AsSeCl in P3m1, trigonal; rev-vdW-DF2; volume per atom: 24.0 A^3/atom
TiRh$_5$ in Cmmm, orthorhombic, at 10 GPa; r2SCAN; volume per atom: 13.4 A^3/atom
Y3Al in Pm-3m; PBEsol; volume per atom: 26.2 A^3/atom
Zr$_2$Si$_2$TeSe in P4mm, tetragonal, +2% biaxial strain in the (110) plane; PET-OMAD-S (machine-learned potential); volume per atom: 20.1 A^3/atom